Simulation summary

Crystal, Symmetry, Case, Theory, Remark, Result
alpha-Al2O3, R-3c, "Ta on Al's site, charge +1, spin 1/2, about C1 symmetry, nucleus: O with 3 Al at 1.85 to 1.99 Å and 1 Ta at 2.01 Å, 2.01 Å from the atom with the most spin", r²SCAN on HSE06 geometries, -, ¹⁷O quadrupolar coupling constant C_Q 2.56 MHz; Voronoi atomic spin population ρ 0.070 electrons
sinoite (disilicon dinitride oxide), -, "phosphorus atom occupying a silicon lattice site neighboring a phosphorus atom occupying a silicon lattice site, charge +1, spin 1/2, about C1 symmetry, nucleus: O with 1 P at 1.50 Å, 2.22 Å from the atom with the most spin", r²SCAN on HSE06 geometries, this charge is never the stable one, ¹⁷O quadrupolar coupling constant C_Q -4.86 MHz; Voronoi atomic spin population ρ 0.170 electrons
baddeleyite (zirconium dioxide), -, "germanium atom occupying a zirconium lattice site neighboring a niobium atom occupying a zirconium lattice site, charge -2, spin 1/2, about C1 symmetry, nucleus: O with 1 Nb at 2.02 Å and 2 Zr at 2.11 to 2.16 Å, 2.02 Å from the atom with the most spin", HSE06 hybrid DFT, "the sign means little, as η is near 1", ¹⁷O quadrupolar coupling constant C_Q 1.63 MHz; EFG asymmetry parameter η 0.94
α-quartz silicon dioxide, P3_221, "tin atom occupying a silicon lattice site neighboring a lithium interstitial defect, charge 0, spin 1/2, about C1 symmetry, nucleus: O with 1 Si at 1.60 Å, 1 Li at 1.83 Å and 1 Sn at 2.11 Å, 2.11 Å from the atom with the most spin", r²SCAN on HSE06 geometries, "the sign means little, as η is near 1", ¹⁷O quadrupolar coupling constant C_Q 3.07 MHz
hafnia, Pca2_1, "yttrium atom occupying a hafnium lattice site neighboring a vacant oxygen site, charge 0, spin 1/2, on the O site with 3 Hf at a mean 2.10 Å, about C1 symmetry, nucleus: O with 4 Hf at 2.09 to 2.33 Å, 2.2 Å from the atom with the most spin", HSE06 hybrid DFT, "the electron may be partly the host's own; the sign means little, as η is near 1", ¹⁷O quadrupolar coupling constant C_Q 0.96 MHz; EFG asymmetry parameter η 0.99
rutile (titania), -, "rhodium atom occupying a titanium lattice site, charge +2, spin 3/2, about C2 symmetry, nucleus: O with 3 Ti at 1.94 to 1.99 Å, 3.44 Å from the atom with the most spin, mean of 2 alike", r²SCAN on HSE06 geometries, "the ground state is unsure; the sign means little, as η is near 1", ¹⁷O quadrupolar coupling constant C_Q -1.15 MHz
zircon (ZrSiO4), -, "fluorine atom occupying an oxygen lattice site neighboring a vacant zirconium site, charge 0, spin 1/2, about C1 symmetry, nucleus: O with 1 Si at 1.61 Å and 2 Zr at 2.14 to 2.28 Å, 2.71 Å from the atom with the most spin", r²SCAN on HSE06 geometries, "this charge is never the stable one; the sign means little, as η is near 1", ¹⁷O quadrupolar coupling constant C_Q -2.39 MHz
hexagonal La2O3, P-3m1, "Cr on La's site, charge -1, spin 2, about C1 symmetry, nucleus: O with 1 Cr at 2.05 Å and 3 La at 2.36 to 2.38 Å, 2.05 Å from the atom with the most spin", r²SCAN on HSE06 geometries, -, ¹⁷O quadrupolar coupling constant C_Q -1.96 MHz; Voronoi atomic spin population ρ 0.034 electrons
C-type yttria, -, "germanium atom occupying an yttrium lattice site neighboring interstitial oxygen, charge 0, spin 1/2, on the Y site with 6 O at a mean 2.28 Å, about C1 symmetry, nucleus: O with 3 Y at 2.17 to 2.44 Å and 1 O at 2.19 Å, part of the defect and with the most spin", r²SCAN on HSE06 geometries, this charge is never the stable one, ¹⁷O quadrupolar coupling constant C_Q -11.6 MHz; Voronoi atomic spin population ρ 0.720 electrons
HZO, Pc, "lanthanum atom occupying a zirconium lattice site neighboring an yttrium atom occupying a hafnium lattice site, polar orthorhombic phase, Hf and Zr in alternate (001) planes, charge -1, spin 1/2, about C1 symmetry, nucleus: O with 1 O at 2.08 Å, 2 Hf at 2.19 to 2.34 Å and 2 Zr at 2.21 to 2.27 Å, 2.08 Å from the atom with the most spin", r²SCAN on HSE06 geometries, this charge is never the stable one, ¹⁷O quadrupolar coupling constant C_Q -5.81 MHz; Voronoi atomic spin population ρ 0.375 electrons
rutile GeO2, P42/mnm, "Tc on Ge's site, charge +2, spin 1/2, about D2h symmetry, nucleus: O with 1 Tc at 1.88 Å and 2 Ge at 1.92 to 1.99 Å, 1.88 Å from the atom with the most spin, mean of 4 alike", r²SCAN on HSE06 geometries, -, ¹⁷O quadrupolar coupling constant C_Q 2.52 MHz; Voronoi atomic spin population ρ 0.022 electrons
B1 magnesia, -, "sulfur atom occupying an oxygen lattice site, charge +3, spin 1/2, about C1 symmetry, nucleus: O with 1 S at 1.69 Å and 4 Mg at 2.08 to 2.30 Å, 1.69 Å from the atom with the most spin", r²SCAN on HSE06 geometries, this charge is never the stable one, ¹⁷O quadrupolar coupling constant C_Q -13.3 MHz; Voronoi atomic spin population ρ 0.015 electrons
IGZO, P2/m, "nitrogen interstitial defect, Ga and Zn ordered in rows, charge 0, spin 1/2, about Cs symmetry, nucleus: O with 1 N at 1.34 Å and 2 In at 2.15 Å, 1.34 Å from the atom with the most spin", r²SCAN on HSE06 geometries, "the sign means little, as η is near 1", ¹⁷O quadrupolar coupling constant C_Q 10.5 MHz
beta-gallium(III) oxide, C2/m, "iron atom occupying a gallium lattice site neighboring a magnesium atom occupying a gallium lattice site, charge +1, spin 3/2, on the Ga site with 6 O at a mean 2.00 Å and the Ga site with 6 O at a mean 2.00 Å, about C1 symmetry, nucleus: O with 1 Fe at 1.86 Å and 2 Ga at 1.89 to 1.91 Å, 1.86 Å from the atom with the most spin", r²SCAN on HSE06 geometries, the ground state is unsure, ¹⁷O quadrupolar coupling constant C_Q 6.52 MHz; Voronoi atomic spin population ρ 0.079 electrons
rutile stannic oxide, -, "mercury atom occupying a tin lattice site, charge -1, spin 1/2, about C2h symmetry, nucleus: O with 2 Sn at 2.03 Å and 1 Hg at 2.14 Å, 2.14 Å from the atom with the most spin, mean of 2 alike", r²SCAN on HSE06 geometries, -, ¹⁷O quadrupolar coupling constant C_Q 7.74 MHz; Voronoi atomic spin population ρ 0.153 electrons
tetragonal SrTiO3, I4/mcm, "Ru on Ti's site, charge -1, spin 1/2, about C4h symmetry, nucleus: O with 2 Ti at 1.93 to 1.99 Å and 2 Sr at 2.67 to 2.68 Å, 4.47 Å from the atom with the most spin, mean of 4 alike", r²SCAN on HSE06 geometries, some of the distortion may be the host's own, ¹⁷O quadrupolar coupling constant C_Q -0.90 MHz; Voronoi atomic spin population ρ 0.004 electrons
wurtzite ZnO, P63mc, "Pb on Zn's site, charge +1, spin 1/2, about C3v symmetry, nucleus: O with 4 Zn at 1.98 to 2.02 Å, 3.16 Å from the atom with the most spin", r²SCAN on HSE06 geometries, -, ¹⁷O quadrupolar coupling constant C_Q 0.40 MHz; Voronoi atomic spin population ρ 0.012 electrons
HfSiO4, I41/amd, "Y on Hf's site next to Y on Hf's site, charge 0, spin 1, about C2h symmetry, nucleus: O with 1 Si at 1.62 Å, 1 Hf at 2.10 Å and 1 Y at 2.33 Å, 2.88 Å from the atom with the most spin, mean of 4 alike", r²SCAN on HSE06 geometries, -, ¹⁷O quadrupolar coupling constant C_Q -3.07 MHz; Voronoi atomic spin population ρ 0.035 electrons